Calculated properties

| formula | space group | case | functional | remark | result |
|---|---|---|---|---|---|
| reaction Ru(chd)(CO)3* → Ru(cyclo[CH2CHCHCHCHCH])(CO)3* + H* on Ru(10-15) precovered with 1.2 chd per nm² | - | 1.69 nm² cell, chd: 1,3-cyclohexadiene | harmonic transition-state theory on rev-vdW-DF2 | this method missed its lab check on clean surfaces' barriers; no saddle, as the path falls straight to the products; may be too fast, as any rise to the separated fragments isn't counted | log10 γ (reaction probability per gas-phase collision with the surface, no blocking by the layer, 300 °C) 0.0 |
| MgO | Fm-3m | Na on Mg's site next to interstitial H, charge -1, spin 1/2, about C3v symmetry, nucleus: Mg with 1 H at 1.86 Å and 6 O at 2.09 to 2.19 Å, 1.86 Å from the atom with the most spin, mean of 3 alike | r²SCAN on HSE06 geometries | this charge is never the stable one; the isotropic part lacks core polarization | isotropic part of the ²⁵Mg hyperfine tensor 1.85 MHz; axial component b of the ²⁵Mg hyperfine tensor (A∥ = A_iso + 2b) -0.80 MHz |
| α-Al2O3 | - | C_O-Ge_Al complex, charge 0, spin 1/2, about C1 symmetry, nucleus: Al with 5 O at 1.86 to 2.05 Å and 1 C at 2.03 Å, 2.03 Å from the atom with the most spin | PBEsol on HSE06 geometries | - | ²⁷Al CQ -6.40 MHz; integrated spin magnetization in the atom's Voronoi volume 0.040 electrons |
| the aqueous cleavage of the Si-C bond of SiF3-CH2NH2 (a cluster model of a low-k film, as made or after a plasma) by HF2⁻ | - | 3 further explicit waters, etchant at 1 mol/L, associative path | ωB97M-V/C-PCM//B3LYP-D4 | this method missed its lab check; no saddle was found, so a constrained structure stands in for it | ΔG‡(TS1) vs. separated reactants (Si–F formation, 25 °C) 28.5 kJ/mol |
| Ho-doped polar orthorhombic HfO2 (Pca2₁) with Ho on 12.5% of cation sites and charge-compensating vacancies on 3.12% of O sites | - | stress-free, one quasi-random Hf28Ho4O62 cell, uniform polarization reversal with oxygen crossing the cation planes, through Pbcm | r²SCAN+rVV10 | 4f levels left out | volume per cation site at the transition state 33.34 Å^3; theoretical band gap Eg (at the transition state) 3.79 eV |
| reaction of WO(NH2)3Cl with NH3 to form WO(NH2)4 and HCl in the gas phase | - | - | PBE0-D3(BJ)//ωB97X-D3(BJ) | the same calculation in ωB97M-V missed its lab check on transition metals' reaction enthalpies | enthalpy of reaction at 298 K 98.4 kJ/mol |
| α-cristobalite SiO2(101) with 4.9 single silanols per nm² | - | etch step (*NH)Si(CH3)3 + HF(g) → *NH2 + SiF(CH3)3(g) (HF breaking the last Si-N back bond), 1.63 nm² cell | r²SCAN+rVV10 | the saddle covers only a later part of the step | change in zero-point energy from the adsorbed reactant to the transition state 0.06 eV; ZPE correction to the transition-state energy relative to the separated reactants 0.15 eV |
| solid FeRu2(CO)12 | - | molecular crystal, space group Aea2, 4 formula units per primitive cell | r²SCAN+rVV10//rev-vdW-DF2 | the same calculation in rev-vdW-DF2 missed its lab check on differences between like compounds; melting and decomposition are ignored; a very soft mode may overstate the entropy and pressure | base-10 logarithm of the vapor pressure in Pa at 0 °C -3.6; base-10 logarithm of the vapor pressure in Pa at 25 °C -1.7; base-10 logarithm of the vapor pressure in Pa at 50 °C -0.1; base-10 logarithm of the vapor pressure in Pa at 100 °C 2.4; T_sub at a vapor pressure of 1 Torr 367 K |
| the reaction MoO2Cl2* → MoOCl2* + O* on Si-terminated Mo3Si(110) precovered with 17.7 Mo per nm² | - | 1.35 nm² cell | harmonic transition-state theory on rev-vdW-DF2 | this method missed its lab check on clean surfaces' barriers; the barrier may be far too high, as the path may not begin at the reactant's lowest pose; may be too fast, as any rise to the separated fragments isn't counted | log10 of the reactive sticking coefficient at 300 °C 0.0 |
| monoclinic HfO2 | - | C_O-La_Hf complex, charge +2, spin 1/2, on the O site with 3 Hf at a mean 2.08 Å, about C1 symmetry, nucleus: O with 1 C at 1.42 Å and 3 Hf at 2.21 to 2.34 Å, 1.42 Å from the atom with the most spin | PBEsol on HSE06 geometries | - | ¹⁷O A_iso -5.38 MHz; ¹⁷O dipolar hyperfine coupling T (A∥ = a_iso + 2T) -13.6 MHz; ¹⁷O quadrupolar coupling constant CQ -7.21 MHz; integrated spin magnetization in the atom's Voronoi volume 0.088 electrons |
| parallel bilayer of H-WTe2 on ZrS2 midway between AbC AbA and AbC BcB stacking | - | sites lettered from the bottom, anions in capitals, strained to a common lattice | HSE06-D3(BJ) on r²SCAN+rVV10 geometries | not checked against measurements; rough, as the gap is nearly or fully closed | potential step (top vacuum minus bottom vacuum) 177.5 mV |
| gaseous NbCl4(NEtMe) | - | name: tetrachloro(ethylmethylamido)niobium | r²SCAN-D4//ωB97X-D3(BJ) | not checked against measurements; the ion is at best metastable | adiabatic ionisation energy 8.12 eV |
| an extra Ru atom in amorphous AlN | - | mean over cells' lowest sites | PBEsol on r²SCAN geometries | not checked against measurements; a learned potential made the glass | (+1/+2) defect level above the top of the valence band 0.43 eV |
| SiH3Cl* → SiH3* + Cl* on Co/Si-terminated CoSi(100) with 1.9 Cp/nm² preadsorbed | - | 1.56 nm² cell | rev-vdW-DF2 | the barrier may be too high, as the path starts above the reactants' lowest state | Si-Cl separation at the saddle point for the dissociating bond 2.88 angstrom; absolute value of the transition-state imaginary frequency, frozen slab 26 cm-1; net Bader charge of the adsorbate at the transition state -0.48 e; zero-point vibrational energy correction to the forward reaction barrier -0.01 eV |
| Bi on Ta's site in amorphous Ni50Ta50 | - | mean over sites | PBEsol on r²SCAN geometries | the same calculation in r2SCAN missed its lab check; a learned potential made the glass; some hops end in hardly any well; only 2 sites gave a value; sites were chosen for an easy hop of the host's atom | Q − Q_self for the vacancy hop, with Ta as the self-diffusing atom (barrier difference less binding) -0.99 eV |
| CH2* → CH* + H*, Al/Cu-terminated η2-CuAl(001), axes b < c < a | - | - | optB88-vdW//rev-vdW-DF2 | the same calculation in rev-vdW-DF2 missed its lab check | activation barrier relative to the adsorbed reactant 1.70 eV |
| an α-In2Se3-type monolayer of Ga2S2Se (S-Ga-S-Ga-Se from the bottom) | - | the polar form is the one with its fourfold metal below, uniform polarization reversal at fixed lattice, starting with the fourfold metal below and sixfold above, s is the path length over all atoms | r²SCAN+rVV10 | not checked against measurements | height of the middle anion above the metals' mean at s = 2.36 Å -0.06 angstrom; height of the middle anion above the metals' mean at s = 2.75 Å -0.12 angstrom; height of the middle anion above the metals' mean at s = 3.06 Å -0.19 angstrom; height of the middle anion above the metals' mean at s = 3.33 Å -0.24 angstrom; height of the middle anion above the metals' mean at s = 3.65 Å -0.29 angstrom; height of the middle anion above the metals' mean at s = 3.96 Å -0.32 angstrom |
| nonpolar orthorhombic Pbcn polymorph of HfO2 at cation fractions of 6.25% Al and 6.25% V | - | stress-free, one quasi-random Hf28Al2V2O64 cell | r²SCAN+rVV10 | not checked against measurements | theoretical band gap Eg (counting any defect levels) 2.36 eV |
| gas-phase protolysis Mo(CH2CHCH2)Cp(CO)2 + HN(CH3)2 → Mo(N(CH3)2)Cp(CO)2 + CH3CHCH2 | - | - | PBE0-D3(BJ)//ωB97X-D3(BJ) | the same calculation in ωB97M-V missed its lab check on transition metals' reaction enthalpies | enthalpy of reaction at 298 K 49.2 kJ/mol |
| ordered GeSe0.25S0.75 | P-1, no. 2 | point defect F_S, an ordered alloy, on the 2i site with 3 Ge neighbours at a mean 2.44 Å | hybrid DFT (HSE06) | - | d_min(F–Ge), q = +1 2.03 angstrom; off-center distance of the F dopant, charge state +1 0.58 angstrom; d_min(F–Ge), q = -1 1.84 angstrom; off-center distance of the F dopant, charge state -1 1.04 angstrom |
| beta-Si3N4 | P63/m | H on N's site, 2c (on the threefold axis) N site, charge -2, H relaxed off the site, like an interstitial beside a vacancy, no free-carrier scattering, 1e20 defects/cm³, averaged over directions | r²SCAN + T-matrix and Boltzmann transport | this method missed its lab check on dopants that give free carriers; the defect's scattering is probably a little low; this method makes the pure crystal's conductivity far too high | lattice thermal conductivity κL at 200 K 141 W/m-K; lattice thermal conductivity κL at 400 K 76.2 W/m-K; lattice thermal conductivity κL at 600 K 53.9 W/m-K |
| zinc-blende Ge0.5Si0.5 | F-43m, no. 216 | point defect Au_i, ordered model, charge +1, no free-carrier scattering | PBEsol (partly with r²SCAN force constants) + T-matrix and Boltzmann transport | the same calculation in r2SCAN missed its lab check on dopants that give free carriers; may not be converged in the phonon mesh; the real, disordered material conducts heat much less well; rough, as an atom is too loosely held to be harmonic | kL (300 K, defect conc. 1e17 cm⁻³) 106 W/m-K; lattice thermal conductivity at 300 K for a defect concentration of 1 × 10¹⁸ cm⁻³ 93.0 W/m-K; lattice thermal conductivity (LTC) with 1 × 10^19 defects/cm^3 at T = 300 K 61.5 W/m-K; kph (300 K, defect conc. 1e20 cm⁻³) 24.0 W/m-K |
| gaseous Rh(O)H | - | name: hydridooxorhodium | binary-encounter-Bethe (BEB) theory on G0W0 levels//ωB97X-D3(BJ) | not checked against measurements | ionization rate constant Kiz for Maxwellian electrons at Te = 2 eV 3e-16 m³/s; ionization rate constant Kiz for Maxwellian electrons at Te = 3 eV 2.2e-15 m³/s; ionization rate constant Kiz for Maxwellian electrons at Te = 5 eV 1.3e-14 m³/s; ionization rate constant Kiz for Maxwellian electrons at Te = 10 eV 6.1e-14 m³/s |
| AlN | - | Ca_Al-Mg_Al complex, charge 0, spin 1, about Cs symmetry, nucleus: Al with 4 N at 1.87 to 1.88 Å, 4.86 Å from the atom with the most spin, mean of 2 alike | PBEsol on HSE06 geometries | the ground state is unsure | ²⁷Al CQ 3.67 MHz; integrated spin magnetization in the atom's Voronoi volume 0.001 electrons |